Simulation summary

- CuAgTeO₄ (space group I4̄): rVV10 V/N 15.4 Å^3/atom
- Sn₄Si₉C (space group Cm): hybrid DFT (HSE06) V/N 21.6 Å^3/atom